Calculated properties

Calculations on a substitutional silicon impurity at the selenium site in ordered Mg₀.₁₂₅Zn₀.₈₇₅Se (F-43m) (ordered alloy, 16e Wyckoff site, 4-fold Zn coordination, average bond length 2.47 Å) with DD-RSH-CAM yield a nearest-neighbour Si–Se distance, charge state +4 of 2.40 Å, a distance of the Si atom from the lattice site, charge +4 of 2.10 Å, a nearest-neighbour Si–Zn distance, charge state +2 of 2.35 Å, a distance of the Si atom from the lattice site, charge +2 of 1.52 Å, a nearest-neighbour Si–Zn distance, charge state 0 of 2.38 Å and a distance of the Si atom from the lattice site, charge 0 of 0.12 Å.